Computed values

We ran rev-vdW-DF2 on Al(CH3)3 adsorbed on Al-terminated Al3Ta(110) precovered with 8.6 CH3 per nm² (1.4 nm² cell) (remark: an adsorbed state may be short-lived; it may split as it lands; the layer has a lower arrangement that the search missed) and found that its longest Al-C bond length in the adsorbate is 1.98 Å.